formula & case & method & remark & vacuum level at the polarization's positive face minus that at its negative face [eV] \\
\hline
freestanding (001)-oriented Hf₀.₅Zr₀.₅O₂ thin film 2 cation layers thick, cut from the ferroelectric orthorhombic Pca2_1 phase & polar axis along c, alternating Hf and Zr planes, 2 H₂O adsorbed on each surface and 1 H⁺ transferred from the positive to the negative surface per 26 Å² cell & PBEsol on r2SCAN+rVV10 geometries & not checked against measurements; sensitive to the arrangement of H & -0.18 \\
a free-standing (011) film of 7 cation layers cut from polar orthorhombic (Pca21) ZrO2 & polar axis c, bare & HSE06 on r2SCAN+rVV10 geometries & not checked against measurements; it may have no barrier to the lower form; only metastable & -1.78 \\
freestanding (001)-oriented HfO₂ thin film 6 cation layers thick, cut from the ferroelectric orthorhombic Pca2_1 phase & polar axis [001], 1 NH₃ added to each side of the 26 Å² surface cell, positive and negative refer to the as-cut polarization & LDA on r2SCAN+rVV10 geometries & not checked against measurements; the film left that phase as it relaxed, and what it became depends on the search; sensitive to the arrangement of H & 0.00 \\